DFT results

formula, space group, functional, remark, "energy of mixing ΔE_mix (reference states: LaRuIrAs2 and LaRuIrP2, both in space group I-4m2) [meV per atom]"
IrRuLaAsP, C2221, OFR2, doubtful: it includes the strain energy of another functional's geometry, -3.221